DFT results

[optB88-vdW//r2SCAN+rVV10] amorphous SiO2 with 4.1×10¹⁴ OH/cm², reaction MoF6 → MoF5* + F* at a full inhibitor layer of bis(dimethylamino)dimethylsilane (bound by SiMe2(NMe2)2 + H* → SiC4H12N* + C2H7N; 2.1 per nm²), less one molecule per cell,, 1.45 nm² supercell (remark: not checked against measurements; its electronic state is in doubt; one patch of a glass that a learned potential made; the reference layer relaxed to a lower form; the slab has a lower form): activation barrier relative to the adsorbed state = 1.70 eV